Relaxed structures from a DFT study of one H2 molecule in amorphous ZrSiO4

They can include metastable forms, forms that only their symmetry keeps from distorting, and reference structures, such as a clean host or a free molecule. Many lattices were held, and may come from another functional. Learned potentials proposed many of the starting structures, and made any amorphous part.

A cell of the film with one added H2 (2 H, 72 O, 18 Si and 18 Zr atoms), relaxed in r2SCAN+rVV10:
110
Lattice="11.027 0.1144 0.3811 0.112 11.259 0.0168 0.3667 0.0094 11.611" pbc="T T T"
Zr 6.86 9.532 0.317
Zr 1.814 8.163 0.525
O 3.084 1.882 0.826
Si 8.855 4.541 0.76
Zr 9.834 7.766 0.803
O 6.304 1.714 0.921
Zr 10.136 1.75 1.018
O 2.212 4.195 0.999
O 3.675 7.166 1.072
O 4.965 9.993 1.119
O 7.426 4.878 1.427
Zr 3.417 11.055 1.432
O 0.629 6.532 1.474
O 7.931 8.363 1.563
O 0.119 0.284 1.805
O 10.057 3.919 1.759
O 11.109 9.067 1.965
O 7.197 10.703 2.089
Si 7.035 1.052 2.174
O 2.672 9.381 2.218
Zr 0.588 4.82 2.374
O 8.575 1.56 2.482
O 5.133 4.303 2.468
Zr 3.464 3.266 2.599
Si 6.412 5.305 2.62
O 5.898 6.845 2.676
Zr 4.329 8.175 2.813
O 4.063 1.13 2.922
Si 10.967 10.271 3.025
O 1.349 2.834 3.062
O 2.485 5.038 3.442
O 9.389 10.224 3.481
O 8.935 7.299 3.617
Zr 7.649 8.943 3.62
O 6.499 1.415 3.718
O 5.482 9.402 3.855
O 7.366 5.095 3.958
O 0.744 9.991 4.059
Si 4.942 1.392 4.273
O 10.121 5.058 4.314
O 3.276 7.437 4.277
Si 8.694 5.93 4.418
Zr 8.718 0.716 4.529
Si 0.9 2.185 4.51
O 10.488 1.598 4.664
O 4.432 2.886 4.665
Si 2.761 5.987 4.742
O 2.156 1.254 4.941
O 7.455 10.487 5.198
O 1.266 6.148 5.418
O 6.963 8.002 5.366
O 4.714 0.385 5.486
O 0.754 3.353 5.629
Si 0.277 9.949 5.631
O 3.848 5.336 5.72
Zr 5.682 9.631 5.957
O 8.667 6.044 6.054
O 9.8 10.654 6.069
O 0.292 8.442 6.193
O 8.165 1.483 6.281
Zr 10.424 4.842 6.522
Zr 2.806 0.363 6.588
O 1.141 10.876 6.611
Zr 4.655 3.822 6.658
O 3.709 9.784 6.683
Si 0.955 7.098 6.773
O 6.57 3.397 6.865
Zr 7.385 7.274 7.288
Si 7.917 2.668 7.367
O 5.484 8.091 7.441
O 9.173 3.658 7.459
O 2.346 7.216 7.523
O 3.621 2.208 7.558
Zr 8.445 10.877 7.583
O 6.323 10.91 7.708
H 1.779 4.04 7.841
O 10.864 6.264 7.838
O 8.218 8.909 7.841
H 2.012 4.65 8.205
O 4.774 4.705 8.413
Zr 3.632 8.464 8.393
O 7.879 1.669 8.671
O 7.012 6.011 8.799
O 1.998 9.556 8.905
O 9.829 10.899 8.967
O 2.501 0.753 9.206
Si 3.646 1.924 9.174
Si 5.779 11.017 9.25
Si 5.949 5.016 9.498
O 4.624 9.981 9.463
O 5.1 1.299 9.568
O 6.655 3.669 10.04
Si 1.977 10.685 10.003
O 3.263 3.142 10.141
O 7.033 10.98 10.309
O 3.579 7.656 10.355
Si 9.981 10.753 10.535
O 0.48 11.043 10.552
Zr 7.48 2.044 10.674
O 5.245 5.627 10.833
O 0.741 7.975 10.864
Si 4.846 7.12 11.243
O 6.182 8.027 11.2
O 9.347 9.394 11.16
O 1.056 2.393 11.338
O 9.157 0.724 11.378
O 2.705 10.309 11.417
O 9.057 3.198 11.463
Si 2.533 2.943 11.583
O 9.76 5.937 11.776

A cell of the film with one added H2 (2 H, 72 O, 18 Si and 18 Zr atoms), relaxed in r2SCAN+rVV10:
110
Lattice="11.027 0.1144 0.3811 0.112 11.259 0.0168 0.3667 0.0094 11.611" pbc="T T T"
Zr 6.864 9.557 0.364
Zr 1.822 8.185 0.569
Si 8.88 4.566 0.818
O 3.11 1.907 0.862
Zr 9.84 7.796 0.863
O 6.323 1.75 0.978
O 2.232 4.212 1.047
Zr 10.154 1.768 1.082
O 3.687 7.185 1.12
O 4.971 10.006 1.176
O 7.455 4.909 1.49
O 0.652 6.554 1.518
Zr 3.423 11.078 1.475
O 7.933 8.387 1.613
O 10.083 3.94 1.812
O 0.141 0.3 1.871
O 11.119 9.085 2.019
O 7.208 10.73 2.133
Si 7.049 1.078 2.228
O 2.677 9.403 2.26
Zr 0.615 4.845 2.423
O 8.589 1.582 2.542
O 5.161 4.325 2.522
Zr 3.489 3.29 2.636
Si 6.435 5.332 2.681
O 5.913 6.871 2.731
Zr 4.344 8.202 2.854
O 4.074 1.147 2.966
O 1.374 2.858 3.117
Si 10.983 10.284 3.085
O 2.518 5.064 3.478
O 9.402 10.246 3.531
O 8.957 7.325 3.66
Zr 7.661 8.966 3.668
O 6.508 1.435 3.771
O 5.495 9.428 3.904
O 7.388 5.129 4.022
O 0.752 9.981 4.121
Si 4.949 1.408 4.319
O 3.303 7.464 4.325
O 10.146 5.081 4.362
Si 8.723 5.96 4.472
Zr 8.736 0.734 4.584
Si 0.922 2.203 4.561
O 10.502 1.629 4.723
O 4.436 2.904 4.704
Si 2.79 6.011 4.782
O 2.163 1.249 4.98
O 7.467 10.509 5.244
O 1.292 6.17 5.45
O 6.981 8.024 5.413
O 4.724 0.412 5.541
O 0.796 3.367 5.69
Si 0.285 9.942 5.693
O 3.872 5.355 5.763
Zr 5.693 9.656 6.002
O 8.709 6.082 6.109
O 9.812 10.658 6.122
O 8.183 1.494 6.339
O 0.298 8.438 6.27
Zr 2.806 0.381 6.639
Zr 10.454 4.846 6.567
Zr 4.675 3.835 6.692
O 3.724 9.809 6.735
O 1.149 10.877 6.666
Si 0.995 7.096 6.823
O 6.588 3.41 6.91
Zr 7.397 7.295 7.332
Si 7.935 2.684 7.418
O 9.191 3.675 7.501
O 5.501 8.119 7.487
O 3.584 2.259 7.586
O 2.394 7.232 7.55
Zr 8.46 10.891 7.637
O 6.342 10.928 7.758
O 10.944 6.226 7.903
O 8.234 8.922 7.902
Zr 3.652 8.488 8.443
O 4.769 4.698 8.459
O 7.894 1.694 8.727
O 7.004 6.02 8.829
O 2.008 9.566 8.954
O 9.838 10.923 9.025
O 2.501 0.769 9.229
Si 3.635 1.954 9.198
Si 5.786 11.053 9.294
Si 5.946 5.027 9.539
O 4.638 10.01 9.512
O 5.093 1.334 9.576
H 1.752 5.244 9.87
Si 1.986 10.704 10.043
O 6.662 3.692 10.097
H 1.072 5.383 10.148
O 3.252 3.163 10.173
O 3.588 7.688 10.407
O 7.028 11.025 10.37
Si 9.992 10.776 10.592
O 0.493 11.058 10.604
Zr 7.502 2.075 10.732
O 5.241 5.649 10.869
O 0.737 8.015 10.917
O 6.192 8.046 11.246
O 9.349 9.42 11.214
Si 4.854 7.142 11.29
O 9.174 0.748 11.438
O 1.073 2.397 11.4
O 9.078 3.225 11.518
O 2.72 10.34 11.458
Si 2.546 2.965 11.626
O 9.783 5.962 11.83

A cell of the film with one added H2 (2 H, 72 O, 18 Si and 18 Zr atoms), relaxed in r2SCAN+rVV10:
110
Lattice="11.027 0.1144 0.3811 0.112 11.259 0.0168 0.3667 0.0094 11.611" pbc="T T T"
Zr 7.053 9.509 0.291
Si 8.804 4.474 0.693
Zr 9.937 7.545 0.691
O 3.207 2.106 0.838
O 6.227 1.575 0.916
O 3.826 7.413 0.91
O 5.131 10.017 0.931
Zr 10.112 1.677 0.965
O 2.067 4.292 0.985
O 0.26 8.978 1.344
Zr 3.713 11.233 1.356
O 7.442 4.889 1.461
O 8.115 8.313 1.543
O 9.997 3.81 1.689
H 2.041 6.959 1.981
O 2.844 9.61 2.099
O 7.244 10.632 2.124
O 11.048 0.377 2.174
Si 7.03 0.983 2.169
O 10.674 6.422 2.187
H 1.533 7.454 2.225
O 8.557 1.515 2.443
O 5.08 4.446 2.448
Zr 0.404 4.71 2.432
Zr 3.437 3.369 2.6
Si 6.405 5.385 2.612
O 5.969 6.962 2.648
Zr 4.293 8.26 2.781
O 4.067 1.227 2.942
Si 11 10.172 2.909
O 1.357 2.794 3.072
O 2.414 5.066 3.429
O 9.437 10.097 3.435
Zr 7.647 8.848 3.605
O 6.505 1.378 3.709
O 5.458 9.444 3.836
O 8.849 7.283 3.886
O 7.262 5.099 3.998
O 0.767 9.876 3.971
O 3.265 7.457 4.241
Si 4.963 1.444 4.284
O 9.986 4.899 4.426
Zr 8.76 0.633 4.469
Si 0.883 2.163 4.505
Si 8.608 5.849 4.534
O 10.456 1.626 4.65
O 4.462 2.941 4.673
Si 2.73 6.014 4.721
O 2.099 1.181 4.918
O 7.503 10.405 5.193
O 1.241 6.142 5.407
O 6.832 7.959 5.408
O 4.71 0.417 5.478
Si 0.29 9.858 5.548
O 0.782 3.315 5.652
O 3.809 5.38 5.722
Zr 5.685 9.62 5.937
O 9.87 10.692 6.029
O 8.126 1.434 6.214
O 8.581 5.925 6.17
Zr 2.805 0.381 6.545
O 11.133 8.467 6.484
Zr 4.681 3.884 6.643
Zr 10.398 4.744 6.573
O 1.239 10.644 6.587
Si 0.867 7.084 6.737
O 3.736 9.817 6.714
O 6.579 3.385 6.863
Si 7.9 2.593 7.333
Zr 7.36 7.252 7.311
O 3.597 2.29 7.484
O 9.191 3.53 7.497
O 2.222 7.397 7.495
O 5.452 8.065 7.49
Zr 8.455 10.843 7.52
O 6.317 10.872 7.668
O 8.23 8.889 7.822
O 10.877 6.184 7.858
Zr 3.651 8.476 8.336
O 4.763 4.698 8.442
O 7.835 1.588 8.63
O 7.021 5.957 8.797
O 9.866 10.914 8.898
O 2.454 0.742 8.961
Si 3.608 1.962 9.085
Si 5.754 11.007 9.198
O 4.55 10.028 9.412
O 5.036 1.29 9.505
Si 5.969 4.964 9.511
O 2.007 9.37 9.543
O 6.622 3.58 10.015
Si 1.974 10.886 10.043
O 3.163 3.126 10.084
O 3.859 7.6 10.178
O 7.005 10.956 10.25
Si 9.994 10.731 10.463
O 0.444 11.206 10.511
Zr 7.419 1.94 10.646
O 5.378 5.596 10.899
O 9.534 9.29 11.028
O 1.111 7.34 11.08
O 6.433 8.01 11.081
Si 5.077 7.146 11.165
O 9.06 0.576 11.376
O 1.093 2.328 11.377
O 2.795 10.816 11.43
O 8.963 3.086 11.455
O 9.666 5.799 11.536
Si 2.512 3.021 11.586
Zr 2.444 8.515 11.687

A cell of the film with one added H2 (2 H, 72 O, 18 Si and 18 Zr atoms), relaxed in r2SCAN+rVV10:
110
Lattice="10.8465 -0.001 -0.0939 0.0028 11.5066 -0.1715 -0.0939 -0.1767 11.2405" pbc="T T T"
O 1.26 6.18 -0.089
Zr 10.591 0.543 0.037
Si 5.463 2.231 0.175
O 8.982 3.384 0.175
Si 2.302 7.449 0.335
O 9.219 8.369 0.358
O 6.582 1.109 0.486
O 6.275 6.478 0.491
O 3.622 6.651 0.769
O 7.849 10.414 0.907
O 9.009 5.772 1.006
O 9.139 1.085 1.317
Si 5.084 7.046 1.391
Si 7.658 0.478 1.52
Zr 2.901 1.23 1.492
O 1.359 7.966 1.536
O 5.122 8.663 1.48
O 4.858 2.769 1.591
O 1.964 2.978 1.555
Si 8.868 4.202 1.583
Si 8.782 9.308 1.64
Zr 0.116 6.165 1.831
O 3.573 10.861 1.827
O 0.788 0.701 1.995
O 7.443 3.927 2.238
O 10.343 4.184 2.327
O 10.118 10.114 2.273
Si 4.301 9.602 2.542
O 5.101 6.264 2.84
O 8.041 8.471 2.766
O 10.404 7.45 3.035
Si 0.054 11.438 3.043
O 7.237 0.537 3.068
Zr 5.541 4.059 3.089
O 1.591 5.689 3.128
O 3.274 8.511 3.269
Zr 1.634 3.614 3.375
Zr 1.131 8.78 3.504
O 5.304 10.134 3.669
O 2.824 1.854 3.807
O 3.579 4.411 3.779
O 1.28 10.728 3.812
O 9.958 0.833 4.064
O 5.362 2.075 4.174
Zr 3.359 6.465 4.171
O 8.59 5.706 4.271
Zr 8.898 7.668 4.436
Zr 6.115 0.163 4.682
O 8.588 3.058 4.783
O 6.338 4.464 4.816
Si 3.934 1.997 4.991
O 10.435 9.108 4.954
Si 7.908 4.52 5.13
O 1.721 7.609 5.061
Si 9.08 1.584 5.179
O 0.777 3.081 5.15
O 7.565 8.747 5.383
O 7.879 0.659 5.807
O 4.25 0.637 5.857
H 1.277 10.781 5.881
O 3.932 6.512 6.012
O 3.887 3.207 6.072
O 9.933 6.991 6.437
O 5.912 10.484 6.373
O 9.931 1.702 6.606
Zr 0.535 8.351 6.611
H 1.528 10.835 6.589
Si 0.384 2.818 6.687
O 8.064 4.891 6.695
Si 6.983 9.314 6.726
O 10.665 4.171 7.236
O 1.457 2.116 7.634
Si 4.437 3.431 7.581
O 6.28 8.136 7.564
O 8.141 10.003 7.69
O 6.065 3.529 7.784
Zr 9.439 5.624 7.819
O 2.305 8.519 7.753
Zr 4.664 0.027 7.911
Zr 3.378 6.668 7.914
Zr 8.275 0.615 8.04
O 3.8 4.742 8.205
O -0.06 9.456 8.263
O 6.461 0.857 8.431
O 4.047 2.049 8.374
O 2.704 11.325 8.428
O 1.402 6.068 8.576
O 8.38 2.768 8.957
O 5.01 9.965 8.98
Si 6.915 3.653 9.144
Si 5.701 8.51 9.063
O 9.223 7.231 9.174
O 4.662 7.303 9.302
Zr 1.706 9.814 9.331
Zr 2.252 1.809 9.441
O 7.61 5.112 9.398
Zr 9.181 9.273 9.539
O 10.345 4.605 9.73
O 9.001 -0.081 9.781
Si 1.139 5.035 9.78
O 10.732 1.976 9.932
Si 9.633 3.138 10.015
O 2.013 3.739 9.998
O 7.04 8.473 10.012
O 6.042 3.163 10.419
O 2.443 8.4 10.497
O 0.003 9.944 10.689
Zr 7.851 6.668 10.773
O 1.711 0.388 10.924
O 3.96 1.4 10.889

A cell of the film with one added H2 (2 H, 72 O, 18 Si and 18 Zr atoms), relaxed in r2SCAN+rVV10:
110
Lattice="10.8465 -0.001 -0.0939 0.0028 11.5066 -0.1715 -0.0939 -0.1767 11.2405" pbc="T T T"
Zr 10.606 0.543 0.042
Si 5.47 2.2 0.161
O 8.983 3.394 0.163
Si 2.292 7.494 0.341
O 9.249 8.347 0.373
O 6.596 1.086 0.478
O 6.266 6.493 0.482
O 3.611 6.682 0.759
O 7.931 10.419 0.882
O 9.002 5.778 1.005
O 9.158 1.113 1.315
Si 5.075 7.056 1.385
Si 7.689 0.474 1.508
Zr 2.911 1.212 1.482
O 1.948 2.945 1.537
O 5.126 8.669 1.512
O 4.851 2.74 1.571
Si 8.873 4.206 1.574
O 1.356 7.988 1.562
Si 8.821 9.299 1.653
Zr 0.112 6.192 1.822
O 3.565 10.848 1.853
O 0.817 0.642 2.008
O 7.444 3.92 2.22
O 10.346 4.195 2.318
O 10.149 10.088 2.324
Si 4.295 9.596 2.575
O 5.094 6.252 2.821
O 8.055 8.479 2.774
Zr 5.542 4.055 3.046
O 7.25 0.507 3.051
O 1.608 5.68 3.08
O 10.415 7.438 3.075
Si 0.091 11.416 3.084
O 3.275 8.491 3.302
Zr 1.623 3.612 3.351
Zr 1.142 8.762 3.574
O 5.285 10.139 3.708
O 2.82 1.86 3.809
O 3.579 4.394 3.762
O 1.281 10.708 3.908
O 9.976 0.843 4.056
O 5.37 2.086 4.133
Zr 3.375 6.436 4.177
O 8.555 5.707 4.261
Zr 8.893 7.657 4.455
Zr 6.13 0.178 4.674
O 8.584 3.055 4.751
O 6.315 4.452 4.783
Si 3.951 2.034 4.969
O 0.777 3.127 5.146
Si 7.883 4.505 5.106
O 1.717 7.506 5.092
O 10.479 9.045 5.051
Si 9.095 1.593 5.169
O 7.565 8.753 5.388
H 3.371 10.115 5.616
O 4.299 0.691 5.85
O 7.893 0.669 5.8
O 3.987 6.517 6.01
O 3.902 3.237 6.06
H 3.271 9.566 6.119
O 9.844 6.922 6.441
O 5.943 10.517 6.376
O 9.941 1.723 6.594
Si 0.38 2.851 6.68
O 8.015 4.844 6.679
Zr 0.528 8.176 6.672
Si 6.987 9.327 6.729
O 10.635 4.189 7.237
O 1.46 2.167 7.632
Si 4.443 3.43 7.575
O 6.269 8.159 7.572
O 8.146 10.006 7.698
O 6.069 3.512 7.789
Zr 9.353 5.58 7.84
O 2.311 8.485 7.772
Zr 4.644 0.034 7.893
Zr 3.426 6.664 7.909
Zr 8.261 0.621 8.035
O 3.82 4.742 8.214
O -0.055 9.412 8.238
O 6.452 0.854 8.448
O 4.039 2.053 8.363
O 2.671 11.342 8.384
O 1.412 6.087 8.54
O 8.393 2.779 8.951
O 4.986 9.978 8.978
Si 6.915 3.643 9.149
Si 5.699 8.535 9.075
O 9.198 7.231 9.167
O 4.673 7.317 9.32
Zr 1.706 9.822 9.296
Zr 2.243 1.829 9.436
O 7.594 5.113 9.396
Zr 9.188 9.281 9.529
O 10.346 4.62 9.73
O 9.024 -0.063 9.765
Si 1.138 5.068 9.761
O 10.753 1.989 9.942
Si 9.648 3.145 10.014
O 2.011 3.771 9.989
O 7.041 8.5 10.021
O 6.051 3.148 10.425
O 2.447 8.461 10.523
O 0.003 9.948 10.67
Zr 7.851 6.684 10.778
O 1.718 0.392 10.916
O 3.971 1.372 10.866
O 1.156 6.056 11.124

A cell of the film with one added H2 (2 H, 72 O, 18 Si and 18 Zr atoms), relaxed in r2SCAN+rVV10:
110
Lattice="10.8465 -0.001 -0.0939 0.0028 11.5066 -0.1715 -0.0939 -0.1767 11.2405" pbc="T T T"
O 1.221 6.205 -0.094
Zr 10.609 0.53 0.036
Si 5.46 2.222 0.178
O 8.974 3.4 0.207
Si 2.285 7.465 0.311
O 9.229 8.409 0.348
O 6.272 6.489 0.435
O 6.593 1.117 0.493
O 3.606 6.638 0.684
O 9.015 5.803 1.016
O 7.817 10.418 0.967
O 9.154 1.075 1.305
Si 5.059 7.016 1.328
Si 7.669 0.493 1.535
Zr 2.895 1.225 1.492
O 1.382 7.995 1.538
O 5.094 8.631 1.464
O 4.84 2.744 1.595
O 1.939 2.963 1.565
Si 8.865 4.238 1.603
Si 8.778 9.312 1.653
Zr 0.132 6.186 1.842
O 3.552 10.844 1.814
O 0.8 0.652 2.004
O 7.437 3.955 2.247
O 10.108 10.109 2.32
O 10.338 4.22 2.353
Si 4.303 9.597 2.522
O 5.061 6.19 2.747
O 8.051 8.414 2.743
O 7.261 0.601 3.084
Zr 5.531 4.046 3.074
O 1.633 5.694 3.096
O 10.442 7.459 3.072
Si 0.059 11.436 3.079
O 3.293 8.52 3.296
Zr 1.636 3.62 3.383
Zr 1.17 8.798 3.539
O 5.341 10.155 3.606
O 2.81 1.855 3.818
O 3.577 4.395 3.803
O 1.266 10.739 3.889
O 9.956 0.862 4.064
O 5.35 2.078 4.175
Zr 3.387 6.444 4.192
O 8.533 5.737 4.284
Zr 8.922 7.68 4.438
H 5.574 7.929 4.534
Zr 6.123 0.175 4.674
O 8.573 3.079 4.769
O 6.3 4.478 4.812
Si 3.926 2 4.997
O 10.514 9.067 5.022
Si 7.871 4.528 5.127
H 5.481 7.465 5.116
O 1.75 7.551 5.052
Si 9.069 1.609 5.177
O 0.773 3.121 5.162
O 7.713 8.952 5.331
O 4.249 0.631 5.846
O 7.868 0.695 5.821
O 3.883 3.199 6.091
O 3.844 6.362 6.075
O 5.921 10.49 6.348
O 9.871 6.932 6.426
O 9.922 1.73 6.605
Zr 0.555 8.195 6.63
Si 0.377 2.84 6.694
O 8.02 4.862 6.699
Si 7.054 9.38 6.69
O 10.646 4.181 7.257
O 6.387 8.151 7.492
O 1.451 2.139 7.641
Si 4.43 3.417 7.6
O 2.335 8.491 7.715
O 8.172 10.058 7.696
O 6.055 3.53 7.803
Zr 9.38 5.593 7.838
Zr 4.659 0.019 7.888
Zr 3.37 6.618 7.965
Zr 8.282 0.655 8.058
O -0.036 9.421 8.202
O 3.781 4.695 8.279
O 6.458 0.849 8.427
O 4.048 2.029 8.38
O 2.692 11.327 8.392
O 1.372 6.07 8.579
O 5.016 9.929 8.912
O 8.364 2.781 8.986
Si 5.761 8.501 8.987
Si 6.898 3.67 9.165
O 9.241 7.226 9.172
O 4.753 7.275 9.233
Zr 1.72 9.799 9.261
Zr 2.253 1.819 9.442
O 7.599 5.129 9.4
Zr 9.214 9.28 9.498
O 10.314 4.608 9.747
O 9.008 -0.081 9.795
Si 1.102 5.04 9.789
O 10.714 1.978 9.947
Si 9.619 3.139 10.048
O 1.973 3.744 10.018
O 7.076 8.5 9.969
O 6.031 3.174 10.44
O 2.445 8.377 10.438
O 0.038 9.941 10.636
Zr 7.868 6.7 10.774
O 1.719 0.412 10.924
O 3.964 1.39 10.884

A cell of the film with one added H2 (2 H, 72 O, 18 Si and 18 Zr atoms), relaxed in r2SCAN+rVV10:
110
Lattice="10.8465 -0.001 -0.0939 0.0028 11.5066 -0.1715 -0.0939 -0.1767 11.2405" pbc="T T T"
Zr 10.602 0.553 0.052
Si 5.474 2.191 0.163
O 8.991 3.408 0.157
Si 2.289 7.492 0.33
O 9.263 8.338 0.375
O 6.599 1.074 0.475
O 6.266 6.479 0.474
O 3.609 6.675 0.734
O 7.964 10.421 0.869
O 9.003 5.778 1.014
O 9.153 1.128 1.326
Si 5.069 7.04 1.372
Si 7.692 0.47 1.511
Zr 2.917 1.209 1.487
O 1.955 2.949 1.542
O 5.121 8.656 1.492
O 4.853 2.719 1.579
Si 8.871 4.204 1.578
O 1.36 7.983 1.557
Si 8.841 9.297 1.652
Zr 0.12 6.186 1.827
O 3.572 10.843 1.854
O 0.815 0.651 2.019
O 7.441 3.913 2.22
O 10.346 4.189 2.321
O 10.171 10.08 2.319
Si 4.299 9.58 2.565
O 5.081 6.239 2.81
O 8.068 8.49 2.777
O 7.239 0.48 3.05
Zr 5.533 4.04 3.056
O 1.605 5.67 3.087
O 10.425 7.431 3.084
Si 0.096 11.414 3.092
O 3.277 8.481 3.293
Zr 1.621 3.6 3.356
Zr 1.148 8.768 3.565
O 5.301 10.098 3.697
O 2.825 1.849 3.799
O 3.584 4.39 3.769
O 1.29 10.711 3.914
O 9.947 0.805 4.063
O 5.367 2.049 4.151
Zr 3.385 6.442 4.2
O 8.55 5.701 4.262
Zr 8.895 7.654 4.457
Zr 6.116 0.141 4.677
O 8.574 3.041 4.762
O 6.312 4.435 4.79
Si 3.943 1.987 4.975
O 10.475 9.056 5.044
O 0.721 3.012 5.11
Si 7.881 4.498 5.11
O 1.74 7.55 5.1
Si 9.073 1.571 5.168
O 7.571 8.742 5.408
O 7.871 0.646 5.797
O 4.258 0.637 5.855
H 1.666 5.286 5.86
H 2.293 4.895 6.001
O 4.098 6.637 5.985
O 3.905 3.202 6.055
O 9.877 6.917 6.427
O 5.911 10.486 6.388
O 9.907 1.691 6.61
Si 0.354 2.811 6.664
O 8.016 4.852 6.68
Zr 0.532 8.213 6.67
Si 6.981 9.317 6.744
O 10.631 4.173 7.196
O 1.441 2.149 7.625
Si 4.442 3.444 7.568
O 6.28 8.152 7.601
O 2.333 8.549 7.733
O 8.138 10.011 7.708
O 6.063 3.531 7.801
Zr 9.368 5.584 7.826
Zr 4.653 0.045 7.913
Zr 3.445 6.727 7.865
Zr 8.27 0.622 8.032
O 3.804 4.785 8.128
O -0.055 9.424 8.251
O 6.456 0.876 8.434
O 4.032 2.079 8.372
O 2.682 11.358 8.391
O 1.41 6.13 8.528
O 8.398 2.779 8.95
O 5.002 9.992 9
Si 5.702 8.542 9.098
Si 6.92 3.643 9.156
O 9.191 7.239 9.158
O 4.655 7.335 9.322
Zr 1.705 9.842 9.301
Zr 2.235 1.838 9.434
O 7.605 5.11 9.401
Zr 9.184 9.286 9.546
O 10.356 4.625 9.7
Si 1.149 5.091 9.736
O 9.029 -0.052 9.767
O -0.084 2.002 10.044
Si 9.655 3.155 10.008
O 2.027 3.794 9.953
O 7.039 8.499 10.049
O 6.056 3.143 10.432
O 2.433 8.463 10.512
O -0.001 9.96 10.68
Zr 7.856 6.678 10.781
O 1.715 0.394 10.918
O 3.973 1.369 10.865
O 1.152 6.057 11.113

A cell of the film with one added H2 (2 H, 72 O, 18 Si and 18 Zr atoms), relaxed in r2SCAN+rVV10:
110
Lattice="10.8465 -0.001 -0.0939 0.0028 11.5066 -0.1715 -0.0939 -0.1767 11.2405" pbc="T T T"
O 1.18 6.231 -0.063
Zr 10.665 0.573 0.068
O 8.913 3.504 0.099
Si 5.533 2.373 0.234
Si 2.253 7.469 0.361
O 9.255 8.369 0.393
O 6.665 1.232 0.504
O 6.272 6.495 0.518
O 8.186 10.553 0.653
O 3.575 6.641 0.789
O 9.047 5.828 1.012
O 9.241 1.318 1.282
Si 5.045 7.122 1.327
Si 7.829 0.573 1.403
O 5.006 8.731 1.363
Si 8.93 4.236 1.547
Zr 2.908 1.174 1.583
O 2.087 2.987 1.649
O 5.077 3.099 1.612
O 1.333 7.979 1.589
Si 8.886 9.405 1.609
O 3.225 10.663 1.766
Zr 0.139 6.161 1.909
H 5.003 0.495 2.035
O 0.831 0.731 2.077
O 7.554 4.01 2.283
O 10.39 4.198 2.281
O 10.216 10.155 2.315
H 5.014 1.047 2.547
Si 4.138 9.564 2.482
O 8.025 8.746 2.777
O 7.468 0.325 2.94
O 5.134 6.484 2.854
Zr 5.668 4.436 2.968
O 10.327 7.458 3.106
O 1.605 5.689 3.211
Si 0.133 -0.025 3.311
O 3.207 8.461 3.291
Zr 1.898 3.615 3.47
Zr 1.086 8.812 3.566
O 5.169 10.105 3.562
O 3.077 1.78 3.783
O 3.72 4.536 3.8
O 1.294 10.736 3.967
O 10.021 0.905 4.094
Zr 3.339 6.544 4.211
O 8.29 5.842 4.307
Zr 8.819 7.764 4.449
Zr 6.572 11.143 4.394
O 5.511 1.286 4.625
O 8.717 3.134 4.793
O 6.313 4.173 4.774
O 10.403 9.132 5.02
Si 3.997 1.571 5.141
Si 7.852 4.493 5.126
O 1.651 7.588 5.108
Si 9.191 1.664 5.24
O 0.974 3.089 5.192
O 7.543 9.126 5.304
O 8.047 0.671 5.855
O 4.056 2.97 6
O 3.994 6.663 6.016
O 3.618 0.405 6.186
O 9.709 7.063 6.418
O 5.875 10.543 6.412
O 10.051 1.824 6.642
Si 0.463 2.963 6.714
O 7.973 4.881 6.686
Zr 0.449 8.281 6.658
Si 6.972 9.407 6.78
O 10.655 4.365 7.067
Si 4.44 3.374 7.511
O 6.361 8.132 7.536
O 2.265 8.521 7.723
O 1.478 2.385 7.794
O 6.05 3.563 7.784
Zr 9.336 5.645 7.812
O 8.122 10.045 7.76
Zr 4.563 0.037 7.935
Zr 3.369 6.662 7.896
Zr 8.244 0.677 8.044
O 3.706 4.708 7.975
O 10.757 9.461 8.158
O 6.437 0.852 8.453
O 4.062 2.086 8.463
O 1.401 6.122 8.593
O 2.638 -0.12 8.758
O 8.396 2.818 8.915
O 4.931 9.876 8.939
Si 5.707 8.472 9.034
Si 6.922 3.703 9.116
O 9.213 7.278 9.188
O 4.716 7.217 9.252
Zr 1.707 9.782 9.292
O 7.614 5.171 9.359
Zr 2.291 1.921 9.551
O 10.355 4.617 9.642
Zr 9.175 9.355 9.589
O 9.11 0.003 9.741
Si 1.129 5.094 9.799
Si 9.639 3.169 9.996
O 7.014 8.479 10.033
O -0.075 2.05 10.109
O 2.068 3.864 10.107
O 6.069 3.244 10.401
O 2.441 8.374 10.492
O 0.051 9.963 10.686
Zr 7.882 6.7 10.779
O 1.733 0.522 11.037
O 4.022 1.495 11.058
